{"compound": "low-density non-crystalline InGaZnO₄ (mass density 5.53 g/cm³)", "system": "O atom (neighbours Ga at 1.84 Å (which has 5 O), In at 2.10 Å (5 O), In at 2.15 Å (6 O)), defect-free, quenched sample 2, 1 eV broadening, energy scale calibrated to ZnO's measured peak", "method": "LAK with a full core hole on r2SCAN geometries", "remark": "not checked against measurements; a learned potential made the glass", "cross section at the 1st of 5 maxima in the O K-edge NEXAFS spectrum [Mb]": 0.76, "X-ray absorption cross-section σ at the 2nd of 5 O K-edge peaks [Mb]": 0.87, "O K-edge XAS peak height (absolute cross section, 3rd of 5 peaks) [Mb]": 0.72, "oxygen K-edge X-ray absorption cross section at peak 4 of 5 [Mb]": 0.43, "oxygen K-edge X-ray absorption cross section at peak 5 of 5 [Mb]": 0.42}